Task: estimate the HSE06 on r²SCAN geometries result for an O atom (bonded to 1 In and 3 Ga; 3.65 Å from the defect) at an O vacancy holding one H (charge +1; as H on metal; the missing O was bonded to 3 In and 1 Zn; nearest metals In at 2.1 Å, In at 2.1 Å, In at 2.5 Å, Zn at 2.7 Å and Ga at 3.1 Å) in a-InGaZnO4 model prepared by cooling at 3 K/ps (remark: such values missed their lab check; a learned potential made the glass).
Answer: ¹⁷O quadrupolar coupling constant C_Q -2.87 MHz